Simulation summary

## F6 Fe1 K1 Pd1 [No. 51]
r2SCAN linear response, mean field results
mean-field Néel temperature by linear response: 917 K